First-principles data

Al2SiS (I-42d), (211) surface by r2SCAN → surface formation energy 0.89 J/m^2
PbW2O8 (lead tungsten oxide) (P2/c), (111) surface plane by r2SCAN → surface formation energy 0.52 J/m^2
(110) CdSiN2 surface (Pna21) by r²SCAN+rVV10 → surface formation energy 1.99 J/m^2
(311) rock-salt InAs surface (Fm-3m) by r2SCAN → surface formation energy 0.47 J/m^2; vs measured: InAs (F-43m): surface energy 0.43 J/m² (single crystal, (110) face, indentation)
Ni3Sn4 intermetallic (C2/m), (112) surface plane, non-spin-polarized by r2SCAN → surface formation energy 1.07 J/m^2
NdAlGe (neodymium aluminum germanide) (I41md), (112) surface plane by r2SCAN → surface formation energy 0.98 J/m^2
(100) CaFe2O4-type In2SrO4 surface by r²SCAN+rVV10 → surface formation energy 1.43 J/m^2
NiRh3 intermetallic (P63/mmc), (10-10) surface plane by r2SCAN → surface formation energy 2.20 J/m^2